- MnCr (space group P4/nmm, No. 129), (2+2) SL: DFT (r2SCAN) density 8.145 g/cm³, mean distance to the nearest neighbour 2.352 Å, lattice constant a 2.787 Å, lattice constant c 5.613 Å, mean distance from Cr to its 8 nearest neighbours 2.411 Å, mean distance from Mn to its 8 nearest neighbours 2.432 Å
- Zr2Mn2GaGeC2 (space group P-6m2, No. 187), (1+1) SL: MS1 theoretical band gap 0.00 eV
- CsAlAsH (space group P3m1, No. 156): PET-MAD-S 1.6 (machine-learned potential) formation energy -0.56 eV/atom
- Ag3Au3Sn2 (space group Pmm2, No. 25), (1+1) SL: DFT (r2SCAN) volume 19.1 Å³/atom
- beta-V2N: hybrid DFT (HSE06) density of states within about 0.4 eV of the Fermi level 0.374 states/eV per atom
- NaCaSb (space group F-43m, No. 216): hybrid DFT (HSE06) theoretical band gap 2.20 eV
- RbBaP (space group F-43m, No. 216): PET-OMat-S (machine-learned potential) formation energy -0.60 eV/atom
- ScInN2 (space group Cmmm, No. 65), (1+1) SL: SCAN theoretical band gap 1.77 eV
- Cs2Cd2SbBi (space group P4mm, No. 99): PET-OMat-S (machine-learned potential) shear modulus (Hill average) 8.51 GPa, Young's modulus (Hill average) 21.42 GPa, elastic constant C11 34.03 GPa, elastic constant C12 6.95 GPa, elastic constant C13 8.91 GPa, elastic constant C33 18.93 GPa
- Zn2SeS (space group P-4m2, No. 115), (1+1) SL: TM hole mass (harmonic mean over directions) 0.332 m_e
- FeCoC (space group P2_12_12, No. 18), (2+2) SL: DFT (PBEsol) density of states within about 0.4 eV of the Fermi level 0.985 states/eV per atom, spin polarisation near the Fermi level -39.49 %, largest spin moment on one atom 1.356 μB
- WPt2Co (space group Cmcm, No. 63): SevenNet-l3i5 (machine-learned potential) elastic Debye temperature 230.0 K